Simulation summary

| crystal | method | calculated band gap [eV] | measured |
|---|---|---|---|
| TiO$_2$-B | HSE06 | 4.30 | band gap 3.0 eV (TiO2 (B), n-type) |